{"compound": "Si2Se", "space_group": "Cmcm", "method": "HSE06+D3", "volume [Å³ per atom]": 22.0}